formula; system; functional; Si-Si distance at the transition state (a bond that the reaction forms) [Å]; Cl-Si distance at the transition state (a bond that the reaction forms) [Å]; Si-Cl distance at the transition state (a bond that the reaction breaks) [Å]; lower bound on the transition state's imaginary frequency [cm-1]
otherwise H-saturated Si(110); reaction SiH3Cl(g) → SiH3* + Cl* (dissociative adsorption) at two top atoms that surface each other across a trough (bare Si and bare Si), 1.25 nm² cell; r2SCAN+rVV10; 2.88; 2.73; 2.20; 358